First-principles data

W(110), with half a layer of O in threefold hollows (2×1), reaction MoO2Cl2 → MoO2Cl* + Cl* at a full inhibitor layer of aniline (bound by aniline → C6H6N* + ½ H2; 3.5 per nm²), less one molecule per cell,, 1.70 nm² cell by r2SCAN+rVV10 (remark: not checked against measurements) -> reaction energy from the separated reactants to the adsorbed products -2.34 eV